m-HfO$_{2}$, W replacing Hf next to Sn replacing Hf (W$_{\mathrm{Hf}}$–Sn$_{\mathrm{Hf}}$), charge -2, spin 1, about C1 symmetry, nucleus: O with 3 Hf at 2.08 to 2.35 Å and 1 W at 2.21 Å, 2.21 Å from the atom with the most spin / r2SCAN on HSE06 geometries / quadrupole coupling eQVzz/h of ¹⁷O: -1.87 MHz / net spin on the atom (in its Voronoi cell): 0.047 electrons